compound & system & functional & remark & C_Q (e²qQ/h) of ¹⁷O [MHz] \\
\hline
a-InGaZnO₄ at a low density of 4.75 g/cm³ & O atom (bonded to 1 In, 1 Ga and 2 Zn at 1.87 to 2.23 Å), pristine structure from quench run 1 & LAK on r2SCAN geometries & such values missed their lab check; a learned potential made the glass & 3.11 \\